compound, system, functional, remark, result
a-InGaZnO4, "O atom (neighbours Ga at 1.84 Å (which has 3 O), Ga at 1.84 Å (4 O), In at 2.27 Å (5 O); 2.92 Å from the defect) at an O vacancy (charge +1; the missing O was bonded to 1 In, 2 Ga and 1 Zn; nearest metals Ga at 2.0 Å, In at 2.4 Å, Ga at 2.5 Å, Ga at 2.8 Å and Zn at 2.9 Å)", HSE06 on r2SCAN geometries, a learned potential made the glass; it may ionize in a larger cell; this form is never the stable one in HSE06, net s spin on the atom (in its PAW sphere) 0.007 electrons; net p spin on the atom (in its PAW sphere) 0.047 electrons
(OH + H)/Si(100)-(2×1) with one pair on every dimer and all pairs oriented alike along the row, "band of the C-H stretch of CH2 bonded to C and N (the higher in wavenumber of 2 such; one mode per cell) at the reacting site after the step O-H* + Hf(NEtMe)4 → O-Hf(NEtMe)3* + HNEtMe, cell covering 1.2 square nanometres", DFT (PBEsol), "not checked against measurements; the product may have lower forms; rough, from few k-points", "infrared intensity (per cell, summed over both in-plane directions) 15 km/mol"
tetragonal SnO, "H interstitial, q = +1", DFT (r2SCAN), "such values missed their lab check, which had only other elements", initial-state Sn 3d binding-energy shift from the perfect crystal (mean over 3 atoms 2.5 Å from the defect's centre) 0.19 eV; initial-state Sn 3d binding-energy shift from the perfect crystal (one atom 2.6 Å from the defect's centre) 0.30 eV; initial-state Sn 3d binding-energy shift from the perfect crystal (mean over 2 atoms 3.3 Å from the defect's centre) 0.17 eV; initial-state Sn 3d binding-energy shift from the perfect crystal (one atom 3.8 Å from the defect's centre) 0.11 eV; initial-state Sn 3d binding-energy shift from the perfect crystal (one atom 4.1 Å from the defect's centre) 0.41 eV
the reaction NH2N* → NHN* + H* on N-terminated ε-TaN(10-11), -, r2SCAN+rVV10//rev-vdW-DF2, not checked against measurements, reaction energy (each species adsorbed separately) -1.33 eV
"m-HfO2 (001) slab in vacuum (P21/c, 6 cation layers)", "2×1 in-plane supercell, unpassivated", HSE06 on r2SCAN+rVV10 geometries, not checked against measurements; the k-mesh can miss a band edge, "electron affinity (from the bulk band edge, mean of both faces) 2.84 eV"
SiI3N(CH3)2 adsorbed on Si-terminated t-WSi2(112), -, detailed balance with unit sticking on r2SCAN+rVV10//rev-vdW-DF2, the same calculation in rev-vdW-DF2 missed its lab check on binding energies, log10 of the desorption rate constant in s⁻¹ (200 °C) 6.6; log10 of the desorption rate constant in s⁻¹ (300 °C) 8.8; log10 of the desorption rate constant in s⁻¹ (400 °C) 10.3
"hydroxylated α-cristobalite SiO2(101) (single silanols, 4.9 OH/nm²)", "C atom (in C2H2; bonded to H and C, and to O of the surface) of reacted C2H2 (turned into C2H3O (with OH from the slab, on Si)), θ = 0.61 nm⁻²", PBEsol ΔSCF on r2SCAN+rVV10 geometries, "its lab check passed, but had no case like this; other products may be lower", "core-level C 1s binding energy (from the vacuum level of the adsorbate-free surface, calibrated to one measured line) 292.12 eV"
SiH2Cl2 adsorbed on the clean RuAl(110) surface, "non-dissociative adsorption, θ = 1.00 nm⁻²", r2SCAN+rVV10, "at best metastable, as a reacted form is lower in r2SCAN+rVV10", shortest bond from adsorbate Cl to surface Ru 2.61 Å; largest change in Si-Cl bond length on adsorption 0.020 Å; largest change in Si-H bond length on adsorption 0.001 Å